CaHg2F4 (space group I4/mmm) by DFT-r2SCAN → density 6.55 g/cm³, energy above competing phases 247 meV/atom, cohesive energy 3.28 eV/atom
antifluorite K2O (space group Fm-3m) by DFT-r2SCAN → density 2.43 g/cm³, energy above competing phases -206 meV/atom, cohesive energy 2.68 eV/atom [measured: density = 2.35 g/cm³ (cubic, 298 K), cohesive energy = 789 kJ/mol (atomization enthalpy from thermochemical formation enthalpies)]
H2 Na1 Pd1 (space group #166) by DFT-r2SCAN → density 5.34 g/cm³, energy above competing phases 153 meV/atom, cohesive energy 2.60 eV/atom, states at Fermi level 0.12 per eV per atom
O3 Pb1 Pt1 (space group #63) by DFT-r2SCAN → density 11.41 g/cm³, energy above competing phases 40 meV/atom, cohesive energy 4.28 eV/atom
H2 Pd2 Rh1 Sc1 (space group #119) by DFT-r2SCAN → density 9.03 g/cm³, cohesive energy 4.28 eV/atom, states at Fermi level 0.189 per eV per atom
As1 I1 Te1 (space group #12) by r²SCAN+rVV10 → density 5.71 g/cm³, energy above competing phases -32 meV/atom, cohesive energy 2.46 eV/atom
rhenium nitride tetrachloride (space group #79) by rev-vdW-DF2 → density 4.18 g/cm³, energy above competing phases 79 meV/atom
LiMoN2 (space group R3m) by DFT-r2SCAN → density 5.65 g/cm³, cohesive energy 4.82 eV/atom, states at Fermi level 0.594 per eV per atom
HoCuAgIn (space group F-43m) by DFT-r2SCAN → density 9.73 g/cm³, energy above competing phases 46 meV/atom, states at Fermi level 0.33 per eV per atom
BaNi2P4 (space group Immm) by DFT-r2SCAN → density 5.12 g/cm³, energy above competing phases -15 meV/atom, cohesive energy 4.32 eV/atom, states at Fermi level 0.27 per eV per atom
Sc2NbSb3 (space group R-3m) by DFT-PBE → density 6.16 g/cm³, energy above competing phases 110 meV/atom, cohesive energy 4.50 eV/atom, states at Fermi level 0.40 per eV per atom
Ba1 Ca3 Te4 (space group #194) by r²SCAN+rVV10 → density 4.63 g/cm³, energy above competing phases 31 meV/atom, cohesive energy 4.30 eV/atom
Ac1 Ge1 (space group #63) by DFT-r2SCAN → density 8.23 g/cm³, energy above competing phases 48 meV/atom, cohesive energy 4.49 eV/atom, states at Fermi level 0.61 per eV per atom
potassium hexafluoroyttrate (space group #225) by DFT-r2SCAN → density 2.67 g/cm³, energy above competing phases 103 meV/atom, cohesive energy 4.69 eV/atom
barium iodide (space group #31) by r²SCAN+rVV10 → density 4.53 g/cm³, cohesive energy 3.76 eV/atom [measured: BaI2 (Pnma): cohesive energy = 237 kcal/mol; BaI2 (orthorhombic, Pnma): density = 5.15 g/cm³ (298 K)]
Sc2 Si4 V3 (space group #92) by DFT-r2SCAN → density 4.42 g/cm³, energy above competing phases -44 meV/atom, cohesive energy 5.31 eV/atom, states at Fermi level 0.42 per eV per atom
Ba1 Si1 Zn1 (space group #194) by DFT-r2SCAN → density 4.75 g/cm³, energy above competing phases -30 meV/atom, cohesive energy 3.19 eV/atom, states at Fermi level 0.22 per eV per atom
BeAlB2 (space group Cmcm) by r²SCAN+rVV10 → density 2.89 g/cm³, cohesive energy 5.05 eV/atom, states at Fermi level 0.165 per eV per atom
bismuth tantalate (space group #13) by r²SCAN+rVV10 → density 9.55 g/cm³, cohesive energy 6.17 eV/atom [measured: BiTaO4 (phase not stated): density = 9.149 g/cm³ (from XRD lattice parameters)]
La1 Sb1 Te1 (space group #129) by DFT-r2SCAN → density 6.79 g/cm³, energy above competing phases -88 meV/atom, cohesive energy 4.39 eV/atom, states at Fermi level 0.14 per eV per atom
Ga4 Mg1 Na1 (space group #187) by DFT-r2SCAN → density 4.74 g/cm³, energy above competing phases 13 meV/atom, cohesive energy 2.53 eV/atom, states at Fermi level 0.25 per eV per atom
P1 Pa1 S1 (space group #29) by DFT-r2SCAN → density 6.94 g/cm³, energy above competing phases 127 meV/atom, cohesive energy 5.65 eV/atom
Au5 O2 Rb7 (space group #71) by DFT-r2SCAN → density 6.10 g/cm³, energy above competing phases 4 meV/atom, cohesive energy 2.67 eV/atom
H4 Na4 Rh1 (space group #87) by r²SCAN+rVV10 → density 2.76 g/cm³, cohesive energy 2.44 eV/atom, states at Fermi level 0.124 per eV per atom
Cd1 Tb2 Tl3 (space group #65) by DFT-PBEsol → density 11.49 g/cm³, states at Fermi level 0.58 per eV per atom
ScCuAsI (space group P-3m1) by DFT-r2SCAN → density 5.41 g/cm³, energy above competing phases 3 meV/atom, cohesive energy 4.02 eV/atom
Pt3Al4 (space group P4/mmm) by DFT-r2SCAN → density 10.55 g/cm³, energy above competing phases 146 meV/atom, cohesive energy 5.43 eV/atom, states at Fermi level 0.36 per eV per atom
Ti2B2H (space group R-3m), no spin by DFT-r2SCAN → density 4.42 g/cm³, cohesive energy 5.64 eV/atom, states at Fermi level 0.564 per eV per atom
Au3 S2 Tl1 (space group #164) by r²SCAN+rVV10 → density 9.66 g/cm³, energy above competing phases 88 meV/atom, cohesive energy 3.45 eV/atom
Co1 Si1 Ta1 (space group #189) by r²SCAN+rVV10 → density 11.33 g/cm³, energy above competing phases 117 meV/atom, cohesive energy 6.62 eV/atom, states at Fermi level 0.39 per eV per atom
Ba1 Cu2 P4 (space group #70) by r²SCAN+rVV10 → density 4.97 g/cm³, energy above competing phases -42 meV/atom, cohesive energy 4.12 eV/atom, states at Fermi level 0.11 per eV per atom
LiTe3 (space group R-3m) by optB86b-vdW → density 5.85 g/cm³, energy above competing phases 188 meV/atom, states at Fermi level 0.83 per eV per atom [measured: LiTe3 (trigonal, P-3c1): density = 5.53 g/cm³ (X-ray density)]